According to DFT-r2SCAN, O5SbV (C2/c, #15) has an average atomic basin volume of vanadium from Bader analysis of 7.6 Å³, an average atomic basin volume of antimony from Bader analysis of 8.8 Å³ and an average atomic basin volume of oxygen from Bader analysis of 16.4 Å³.
According to DFT-r2SCAN, H2O8Se2Zn (P21/c, #14) has an average atomic basin volume of zinc from Bader analysis of 8.6 Å³, an average atomic basin volume of hydrogen from Bader analysis of 1.6 Å³, an average atomic basin volume of selenium from Bader analysis of 8.3 Å³ and an average atomic basin volume of oxygen from Bader analysis of 16.1 Å³.
According to DFT-r2SCAN, Ce2NiN2 (I4/mmm) has an average atomic basin volume of cerium from Bader analysis of 18.0 Å³, an average atomic basin volume of nickel from Bader analysis of 16.1 Å³ and an average atomic basin volume of nitrogen from Bader analysis of 12.4 Å³.
According to DFT-r2SCAN, Fe2Ga5Sc4 (P2/m, #10) has an average atomic basin volume of scandium from Bader analysis of 11.6 Å³, an average atomic basin volume of iron from Bader analysis of 17.8 Å³ and an average atomic basin volume of gallium from Bader analysis of 22.2 Å³.
At the r2SCAN+rVV10 level, Pt2Te3Se (C2/m) shows an average atomic basin volume of platinum from Bader analysis of 20.4 Å³, an average atomic basin volume of tellurium from Bader analysis of 26.4 Å³ and an average atomic basin volume of selenium from Bader analysis of 23.5 Å³.
At the r2SCAN+rVV10 level, BaBi2CdMg (P3m1, #156) shows an average atomic basin volume of barium from Bader analysis of 29.8 Å³, an average atomic basin volume of magnesium from Bader analysis of 8.7 Å³, an average atomic basin volume of cadmium from Bader analysis of 27.3 Å³ and an average atomic basin volume of bismuth from Bader analysis of 51.6 Å³.
According to DFT-r2SCAN, As2C2HfTi3 (P3m1, #156) has an average atomic basin volume of hafnium from Bader analysis of 12.3 Å³, an average atomic basin volume of titanium from Bader analysis of 9.1 Å³, an average atomic basin volume of carbon from Bader analysis of 14.2 Å³ and an average atomic basin volume of arsenic from Bader analysis of 21.7 Å³.
According to DFT-r2SCAN, LaTi2Sn (Cmcm) has an average atomic basin volume of lanthanum from Bader analysis of 27.2 Å³, an average atomic basin volume of titanium from Bader analysis of 16.5 Å³ and an average atomic basin volume of tin from Bader analysis of 36.8 Å³.